First-principles data

Heusler Rh<sub>2</sub>CuSn [#225], r2SCAN lattice parameters and atomic positions | PBEsol + Boltzmann transport with a constant relaxation time (remark: the same calculation in r2SCAN missed its lab check on Hall coefficients for a constant mean free path) | ordinary R<sub>H</sub> at 295 K (low-field limit, negative if electron-like) 3.21 ×10⁻¹⁰ m³/C
amorphous Al2O3 with 7.2 OH per nm², S atom (in F2S; bonded to 2 F, and to O of the surface) of reacted SF4 (split into F2OS (with O from the slab, with no bond to the surface), HF (with H from the slab, with no bond to the surface) and F (on Al)), coverage 0.90 per nm² | r2SCAN ΔSCF on r2SCAN+rVV10 geometries (remark: its lab check passed, but had no case like this; one small patch, and a learned potential made the glass; the surface is metastable, as it has a lower form; other products may be lower; less sure, as electrons probably drifted into a level that the hole pulls down) | S 2p3/2 binding energy (referenced to the vacuum level of the adsorbate-free surface, calibrated to one measured line) 174.11 eV
amorphous Ga2O3, O atom (bonded to 3 Ga; 3.65 Å from the defect) at interstitial H (charge -1; as H on metal; nearest metals Ga at 1.7 Å, Ga at 1.8 Å, Ga at 2.6 Å, Ga at 3.2 Å and Ga at 3.4 Å) | LAK on r2SCAN geometries (remark: such values missed their lab check; a learned potential made the glass; usually not the lowest form at this charge) | ¹⁷O NMR quadrupolar coupling parameter C_Q 3.61 MHz
aqueous-phase oxidation of GeH<sub>2</sub>(SiH<sub>3</sub>)-SiH<sub>3</sub> (a model cluster for SiGe) with H<sub>2</sub>SO<sub>5</sub> at the Ge-Si bond, 3 more explicit waters, c(etchant) = 1 mol/L, etchant preassembled, oxidation in one step | ωB97M-V/C-PCM//B3LYP-D4 (remark: this method missed its lab check; ωB97M-V's barriers for Ge and SiGe are far above those from measured etch rates) | Gibbs free energy of activation ΔG‡ at 25 °C for the greatest climb from the reactants or any previously reached minimum 142.1 kJ/mol | log10(k<sub>Eyring</sub>/s⁻¹) per bond at 25 °C with 1 mol/L pre-associated etchant -12.1
amorphous In-Ga-Zn oxide (In:Ga:Zn = 1:1:2), O atom (neighbours Zn at 1.83 Å (which has 4 O), Zn at 1.91 Å (4 O), Zn at 1.92 Å (4 O)), defect-free, quenched sample 1 | DFT (r2SCAN) (remark: not checked against measurements; a learned potential made the glass) | initial-state oxygen 1s core-electron binding energy minus its mean value in the film without defects -0.69 eV
gas-phase ion-pair formation e⁻ + Hf(OMe)4(OH2) → Hf(OMe)3(OH2)⁺ + OCH3⁻ + e⁻ | r2SCAN-D4//ωB97X-D3(BJ) (remark: not checked against measurements) | 0 K thermochemical threshold energy 8.01 eV
reaction ZrCpCl2* → ZrCl2* + (Cp)* on Si-terminated ZrSi2(021) (axes c < a < b) | r2SCAN+rVV10//rev-vdW-DF2 (remark: this method puts whole depositions too far uphill) | ΔE<sub>r</sub> (each adsorbed species calculated separately) 1.09 eV
B-substituted Si<sub>3</sub>Ge (P-4m2, 4.17% of the Si sublattice, dopant concentration 1.5×10²¹ cm⁻³), ordered alloy, periodic array of neutral dopants, site beside 4 Si, at the undoped r2SCAN lattice, site symmetry -42m, no spin-orbit coupling | HSE06 on r2SCAN geometries (remark: not checked against measurements; another form is close in energy, and other methods may prefer it) | root-mean-square matrix element for hole scattering by dopants, multiplied by the cell volume, at wavevector transfer 0.81 Å⁻¹ and 0.34 eV from the band edge 5 eV Å³
amorphous phase of In-Ga-Zn-O with 3:2:1 cation stoichiometry, In atom (with a share of the trapped electrons; neighbours O at 2.16, 2.28, 2.31 and 2.38 Å; nearest metal In at 2.89 Å; 5.52 Å from the defect) at interstitial H (charge -1; as a hydroxyl; nearest metals Ga at 2.3 Å, Zn at 2.5 Å, Ga at 2.6 Å, In at 2.8 Å and In at 2.8 Å) | DFT (r2SCAN) (remark: not checked against measurements; a learned potential made the glass; metals trap two of the electrons, and in HSE06 such forms are almost never as stable as charge +1; includes a lasting rearrangement of the glass; without the cell's charged background, about 0.2 eV higher per unit of positive charge; with the core hole its sign may differ) | initial-state indium 1s core-electron binding energy minus its mean value in the film without defects 0.58 eV | ΔE<sub>B</sub>(In 1s, initial state) with respect to the same site in the defect-free cell 0.08 eV
breaking of the Si-N bond of the SiN_x model cluster Si(OH)<sub>2</sub>F-NHSiH<sub>3</sub> by the HF/H<sub>3</sub>O⁺ pair in water, reactants plus 3 explicit H2O, preformed etchant complex conc. 1 M, associative mechanism | ωB97M-V/SMD//B3LYP-D4 (remark: this method missed its lab check; ωB97M-V's Si-N barriers are far below those from measured etch rates) | in vacuo electronic energy contribution to the free energy of activation at 25 °C -49.1 kJ/mol | implicit solvation term in ΔG‡ (25 °C) 18.1 kJ/mol | ΔZPE‡ at 25 °C 13.7 kJ/mol | thermal enthalpy term in the activation free energy at 25 °C -0.3 kJ/mol | activation entropy term −TΔS‡ at 25 °C 55.3 kJ/mol
amorphous In-Ga oxide (In:Ga = 1:1), O atom (bonded to 3 In and 1 Ga; 2.71 Å from the defect) at interstitial H (charge -1; as a hydroxyl; nearest metals In at 2.4 Å, In at 2.5 Å, Ga at 2.8 Å, In at 2.9 Å and In at 3.0 Å) | DFT (r2SCAN) (remark: not checked against measurements; a learned potential made the glass; it may ionize in a larger cell; metals trap two of the electrons, and in HSE06 such forms are almost never as stable as charge +1; includes a lasting rearrangement of the glass; without the cell's charged background, about 0.2 eV higher per unit of positive charge; with the core hole its sign may differ) | initial-state oxygen 1s core-electron binding energy minus its mean value in the film without defects 0.27 eV | ΔE<sub>B</sub>(O 1s, initial state) with respect to the same site in the defect-free cell 0.23 eV
amorphous phase of In-Ga-Zn-O with 2:1:2 cation stoichiometry, O atom (bonded to 2 In and 2 Ga at 1.96 to 2.34 Å), defect-free, melt-quenched sample 4 | HSE06 on r2SCAN geometries (remark: such values missed their lab check; a learned potential made the glass) | ¹⁷O NMR quadrupolar coupling parameter C_Q 2.44 MHz
gaseous WOCl, 10 Pa in a N<sub>2</sub> background of 100 Pa | unimolecular rate theory on CCSD(T)//PBE0-D3(BJ) (remark: the same calculation in ωB97M-V missed its lab check on main-group rates; spin-orbit coupling is treated only roughly; a ground state's spin is unsure) | log10 of the upper limit to the total single-step unimolecular decomposition rate in s⁻¹ at 100 °C -49.0 | log10 of the upper limit to the total single-step unimolecular decomposition rate in s⁻¹ at 200 °C -36.6 | log10 of the upper limit to the total single-step unimolecular decomposition rate in s⁻¹ at 300 °C -28.6 | log10 of the upper limit to the total single-step unimolecular decomposition rate in s⁻¹ at 400 °C -23.0
Zn-substituted perovskite SrTiO<sub>3</sub> (1 Zn on Sr sites per 8 formula units), stress-free, space group Amm2 | DD-PBE0 on r2SCAN+rVV10 geometries (remark: not checked against measurements) | calculated band-gap energy 3.74 eV
Sn solute at the Σ5(210)[001] STGB in fcc Rh, solute coverage of one atom per 0.81 nm² | DFT (r2SCAN) (remark: not checked against measurements; the host has moments that may be an artifact) | segregation energy to the free surface, referenced to a substitutional solute in bulk Rh, most favourable site on either fracture surface (negative favours segregation) -1.87 eV
dried amorphous SiO2, with strained, exposed Si and 1.4 free OH per nm², Zr atom (bonded to 4 Cl, and to O of the surface) of intact adsorbed ZrCl4, coverage 0.69 per nm² | PBEsol ΔSCF on r2SCAN+rVV10 geometries (remark: its lab check passed, but had no case like this; one small patch, and a learned potential made the glass; the surface is metastable, as it has a lower form; its calibration, in a metal, may not carry over; at best metastable, as a reacted form is lower; less sure for a transition metal in a compound) | Zr 3d5/2 binding energy (referenced to the vacuum level of the adsorbate-free surface, calibrated to one measured line) 187.86 eV
β-Si<sub>3</sub>N<sub>4</sub>, Si-site Al (Al<sub>Si</sub>), q = -1, without phonon-carrier scattering, orientational average | HSE06 (partly with r2SCAN force constants) + T-matrix and Boltzmann transport (remark: the same calculation in r2SCAN missed its lab check on dopants that give free carriers; the defect's scattering is probably a little low; this method makes the pure crystal's conductivity far too high) | phonon thermal conductivity at 300 K and a defect density of 1 × 10¹⁷ cm⁻³ 204 W/(m K) | κ<sub>L</sub> at 300 K with 1 × 10¹⁸ defects/cm³ 204 W/(m K) | κ<sub>ph</sub> (T = 300 K, n<sub>def</sub> = 1 × 10¹⁹ cm⁻³) 198 W/(m K) | κ<sub>ph</sub> (T = 300 K, N<sub>def</sub> = 1 × 10²⁰ cm⁻³) 162 W/(m K) | κ<sub>lat</sub>(300 K) at a defect concentration of 1×10²¹ cm⁻³ 88.8 W/(m K)
amorphous phase of In-Ga-Zn-O with 1:3:6 cation stoichiometry, H atom (of a hydroxyl; nearest O at 0.994 and 1.78 Å; its O has Zn at 1.94 Å (which has 3 O), Zn at 2.01 Å (4 O), Zn at 2.15 Å (4 O)) at interstitial H (charge +1; as a hydroxyl; nearest metals Zn at 2.4 Å, Zn at 2.5 Å, Zn at 2.5 Å, Zn at 2.6 Å and Ga at 2.8 Å) | HSE06 on r2SCAN geometries (remark: such values missed their lab check, which had only other elements; a learned potential made the glass) | ²H quadrupole coupling constant C_Q 0.211 MHz | η (EFG) 0.04
gas-phase ion-pair process e⁻ + AlCl(SH) → AlCl⁺ + SH⁻ + e⁻ | r2SCAN-D4//ωB97X-D3(BJ) (remark: not checked against measurements) | 0 K thermochemical threshold energy 9.07 eV
CCN adspecies on the Si termination of TaSi<sub>2</sub>(10-12) | rev-vdW-DF2 (remark: this method missed its lab check; the surface itself rearranges) | E<sub>form</sub> (ref. CH<sub>4</sub>(g), NH<sub>3</sub>(g), H<sub>2</sub>(g)) 3.07 eV
hydroxylated (-111) surface of monoclinic HfO<sub>2</sub> with 2.3 terminal and 2.3 bridging OH groups per nm², O atom (in C5MoO5; bonded to C, and to Hf of the surface; one of 2 alike) of the adsorbed product of the step Mo(CO)6 → Mo(CO)5* + CO, coverage = 0.76/nm2 | r2SCAN+rVV10 (remark: the product may have lower forms) | O–C bond length 1.16 Å | bond length between adsorbate O and surface Hf 2.49 Å | perpendicular height above the outermost heavy atom of the adsorbate-free substrate 0.6 Å
gas-phase reaction InCl2(NH2) → InCl2 + NH2 | a collision-limit estimate on PBE0-D3(BJ) (remark: not checked against measurements) | log₁₀ of the upper-bound high-pressure-limit rate coefficient in s⁻¹ at 200 °C -12.4 | log₁₀ of the upper-bound high-pressure-limit rate coefficient in s⁻¹ at 300 °C -7.2 | log₁₀ of the upper-bound high-pressure-limit rate coefficient in s⁻¹ at 400 °C -3.5
reaction W(CH<sub>3</sub>)<sub>6</sub>(g) + 8/3 Si<sub>3</sub>H<sub>8</sub>(g) → WSi<sub>2</sub>(s) + 6 SiH<sub>3</sub>CH<sub>3</sub>(g) + 5/3 H<sub>2</sub>(g) | ωB97M(2) with measured sublimation enthalpies and rev-vdW-DF2's formation energy of the solid (remark: the same calculation in ωB97M-V missed its lab check) | Δ<sub>r</sub>H(298 K) -8.24 eV
reaction W(OH)<sub>2</sub>(g) + e⁻ → W(OH)⁻(g) + OH(g) | r2SCAN-D4//ωB97X-D3(BJ) (remark: not checked against measurements; a ground state's spin is unsure) | 0 K thermochemical threshold energy 4.31 eV